Si(CH3)(OC(CF3)(CHC(CF3)(O)))* → SiOC(CF3)(CHC(CF3)(O))* + CH3* on Cu(111) by RPBE//rev-vdW-DF2 (remark: not checked against measurements) => ΔEr (each adsorbed species calculated separately) 1.26 eV
aqueous cleavage of the Si-N bond of Si(NHSiH3)3-NH2 (a cluster model of silicon nitride) by H2O2 (keeping its O-O bond), 3 extra explicit H2O, [etchant] = 1 M, associative pathway by PBE0-D3(BJ)/SMD//B3LYP-D4 (remark: this method missed its lab check; the change with temperature is unreliable; ωB97M-V's Si-N barriers are far below those from measured etch rates) => common logarithm of the transition-state theory (TST) rate per bond per second in 1 molar etchant at 80 °C 3.2
cubic rhodium aluminide (space group Pm-3m, no. 221), boron hopping between interstitial positions by r²SCAN (remark: not checked against measurements) => 3D migration energy barrier Em without zero-point correction 0.72 eV, activation barrier for 3D migration including zero-point vibrational energy 0.69 eV
TiN (space group Fm-3m), interstitial Ar, most stable site, Ar taken from Ar gas by r2SCAN+rVV10 on rescaled r2SCAN geometries (remark: not checked against measurements; the small cell strains the interstitial, raising its energy) => E_sol (no ZPE) 14.76 eV, solution energy with zero-point vibrational energy (ZPVE) evaluated at the r2SCAN level 14.82 eV